Simulation summary

Formula	Space group	System	Theory	Remark	Result
TiZr2Se3Te3	No. 8	atomically thin sheet, 1L	rVV10	-	cleavage energy 0.41 J/m^2
Ir2LaO6	No. 162	-	SOGGA	-	ΔH_f -1.49 eV atom⁻¹
IrFeV3Ta3	No. 146	-	PET-OMat-S (machine-learned potential)	-	ΔH_f -0.26 eV atom⁻¹
Ti3Ga	Pmmn	(100) surface, 9.2 Å film	r2SCAN meta-GGA	-	E_vac − E_F 4.35 eV
SrPd2Sb	Pnma	(100) surface, 3.9 Å film	DFT (PBEsol)	-	E_vac − E_F 3.50 eV
Ba9K9Sb8Te	No. 160	small pair separation	PET-OMAD-S (machine-learned potential)	-	E_int of the pair (< 0 for attraction) 0.208 eV
InGa5PSb5	P3m1	-	SG4	-	calculated energy gap between occupied and unoccupied states 0.000 eV
CoFe3Ta2 (10-10) surface	No. 194	d_slab = 4.1 Å	PBEsol+DMFT	-	largest screened d-shell local moment in the paramagnetic phase 2.039 μB; highest instantaneous on-site magnetic moment of the d electrons 2.478 μB; quasiparticle mass enhancement factor m*/m_b 3.556
Al2Cu2STe3	No. 5	-	rMS-RPBEl	-	directionally averaged hole effective mass (harmonic mean) 0.340 mₑ
M-TaYO4	-	tantalum-site vanadium, site fraction 1/4	PET-OMAD-S (machine-learned potential)	-	substitutional energy 1.88 eV
FeLaSi2 (001) surface	No. 63	d_slab = 4.0 Å	HSE06 hybrid DFT	doubtful: it includes the strain energy of another functional's geometry	γ_surf 1.03 J/m^2
B2 TiRu	Pm-3m	As substituting for Ru, 1 in 16	r2SCAN meta-GGA	-	electronic DOS in a window of about ±0.4 eV centered on the Fermi energy 0.408 states/eV per atom
Ag2Ca	No. 74	calcium-site hafnium (HfCa), site fraction 1/8	DFT (PBEsol)	doubtful	substitutional energy 1.83 eV
ZnIr7	No. 225	neutral missing iridium atom (VIr) (next to 10 Ir and 2 Zn), supercell of 32 atoms, under zinc-rich conditions	HSE06 hybrid DFT	doubtful: it includes the strain energy of another functional's geometry	defect formation enthalpy ΔH_f 2.22 eV
CsCl-type CoTi	-	-	MS-PBEl	-	electronic DOS in a window of about ±0.4 eV centered on the Fermi energy 0.643 states/eV per atom; near-E_F spin polarization 58.76 %; highest spin magnetic moment among all atomic sites 1.307 μB
Pd2In3	P-3m1	Hf substituting for Pd, 1 in 12	HISS	-	electronic DOS in a window of about ±0.4 eV centered on the Fermi energy 0.250 states/eV per atom